formula, case, method, remark, formation energy (charge -1) [eV]
O_i in amorphous InGaZnO4, "at a site where it rests at charge 0 as a peroxide ion, with O bonded to Zn at 1.95 Å, Zn at 2.06 Å, and O bonded to Ga at 1.90 Å, In at 2.32 Å, Fermi level at the conduction band minimum, against ½O2", HISS, "a learned potential made the glass; not checked against measurements, and a related check on crystals missed; a single hole may be bound too weakly; one site in one model", 0.50